Simulation summary

Q: What does r²SCAN+U shifted to the HSE06 gap give for V₄(P₄O₁₃)(PO₄)(P₂O₇) in P-1?
A: The refractive index at 589 nm (at 61° from a) is 1.10, the refractive index at 589 nm (at 31° from a) is 1.52 and the refractive index at 589 nm (at 17° from c) is 1.61.

Q: What does r²SCAN+rVV10 shifted to the HSE06 gap give for NaLiScCl₅ in C2/c?
A: The refractive index at 589 nm (at 5° from c) is 1.74, the refractive index at 589 nm (along b) is 1.75 and the refractive index at 589 nm (nearly perpendicular to the bc plane) is 1.76.

Q: What does r²SCAN+rVV10 shifted to the HSE06 gap give for C₈H₉NO₂ in P2₁/c?
A: The refractive index at 589 nm (along b) is 1.65, the refractive index at 589 nm (at 17° from c) is 1.85 and the refractive index at 589 nm (at 15° from a) is 2.16.

Q: What does r²SCAN+rVV10 shifted to the HSE06 gap give for Na2CeYSe4 in P2/m?
A: The refractive index at 589 nm (perpendicular to the ab plane) is 2.16, the refractive index at 589 nm (along b) is 2.28 and the refractive index at 589 nm (along a) is 2.29.